Calculated properties

When a Zn atom (bonded to 5 O; 3.01 Å from the defect) at interstitial H (charge -1; as H on metal; nearest metals Zn at 1.7 Å, Zn at 1.7 Å, Zn at 2.7 Å, In at 2.9 Å and Zn at 3.0 Å) in amorphous indium gallium zinc oxide with an atomic ratio of In:Ga:Zn = 1:1:2 is calculated with r2SCAN meta-GGA (remark: such values missed their lab check; a learned potential made the glass; usually not the lowest form at this charge), the QCC C_Q for Zn-67 is 10.2 MHz and the electric field gradient asymmetry parameter is 0.81.
We ran r2SCAN with semicore states on a Zn atom (bonded to 4 O at 1.91 to 2.14 Å) in InGaZnO$_4$ in the amorphous phase (defect-free, quenched sample 1) (remark: such values missed their lab check; a learned potential made the glass) and found that its QCC C_Q for Zn-67 is 25.3 MHz.